gas-phase reaction Al(NEtMe)3 + H2O → Al(NEtMe)2(OH) + HNEtMe
functional: PBE0-D3(BJ)
remark: not checked against measurements
reaction enthalpy at 298 K: -50.9 kJ/mol
ΔS(298 K, 1 bar) for the reaction: 39 J/(mol K)

Al (Fm-3m), [010]-oriented step edge on the (100) face, unreconstructed, monatomic step, from vicinal (301), terrace width 6.0 Å
functional: DFT-PBEsol
reduction in step energy per period due to relaxation: 45 meV
total coordination deficit per step period relative to the terraces (r_cut = 3.41 Å): 2
period along the step edge: 4.02 Å
h_step: 2.01 Å

Si0.5Ge0.5(100)-(2×1) with its dimer atoms each bearing one F, etch step (*Si)2GeF2 + H(g) → (*Si)GeHF2 + *Si• (H• breaking the Ge-Si back bond, from the Ge side; once the site has reacted with 1 F2), starting geometry around one Ge atom: Ge-F bonds of 1.72 and 1.77 Å, Ge-Si bonds of 2.39 and 2.40 Å, in a cell of 1.22 nm²
functional: r2SCAN+rVV10
remark: one random arrangement of the alloy
length of the Ge–H bond formed in the reaction, in the product geometry: 1.52 Å

one Pt atom on free-standing nanoporous graphene with a pore made by removing one carbon hexagon, its 6 rim atoms replaced by O
functional: HSE06+rVV10 on r2SCAN+rVV10 geometries
remark: the same calculation in r2SCAN+rVV10 missed its lab check
E_ads at the most favorable site, referenced to the isolated atom, positive for binding: 2.34 eV
transition-state energy relative to the isolated atom, for passage through the sheet: -0.14 eV
energy at the most stable site relative to an adatom on the pristine sheet: -0.74 eV
energy of the penetration transition state referenced to the adatom on the pristine sheet: 1.46 eV

the reaction Ti(NH2)Cl2* → Ti(NH)Cl2* + H* on N/Ti-terminated TiN(100)
functional: rev-vdW-DF2
nitrogen-hydrogen distance in the activated complex (bond being broken): 1.40 Å
absolute value of the transition-state imaginary frequency, frozen slab: 1245 cm⁻¹
net adsorbate charge at the transition state from Bader analysis: -0.22 e
ZPE difference between transition state and initial state: -0.16 eV

isolated neutral C–Os diatomic system, head-on approach along the lowest potential curve found, at the stated c.m. energy
functional: scalar-relativistic PBE0
remark: not checked against measurements; lacks spin-orbit coupling, which matters here
internuclear separation at closest approach for E = 1 eV: 1.277 Å
internuclear separation at closest approach for E = 3 eV: 1.245 Å
internuclear separation at closest approach for E = 10 eV: 1.162 Å
internuclear separation at closest approach for E = 30 eV: 1.028 Å
internuclear separation at closest approach for E = 100 eV: 0.835 Å

clean (100) surface of copper, reaction MoOCl4 → MoOCl3* + Cl*, at a gas pressure of 10 Pa, in a 1.01 nm² simulation cell
functional: transition-state theory on r2SCAN+rVV10
remark: this method missed its lab check on sticking probabilities; an upper limit; no saddle was found
log10 of the reaction probability at 250 °C: 0.0

one Ti adatom on unpassivated Si(100) with buckled Si–Si dimers in a p(2×2) arrangement, unreacted on the surface
functional: DFT-PBEsol
remark: the same calculation in r2SCAN+rVV10 missed its lab check
atomic binding energy to the surface, referenced to the atom in vacuum (positive if bound): 5.98 eV